CrZn₃ (space group #63); r2SCAN; occupation n_3d per Cr atom: 5.4; normalized first moment of the occupied Cr 3d projected density of states about EF: -2.01 eV; occupation n_3d per Zn atom: 10; normalized first moment of the occupied Zn 3d projected density of states about EF: -7.66 eV